First-principles data

## V$_{2}$Cu [Fmmm]
GGA-PBEsol results
V/N: 12 Å^3/atom

## Hf$_{2}$PdPtGe$_{2}$ [Pmc2$_{1}$]
GGA-PBEsol results
V/N: 16 Å^3/atom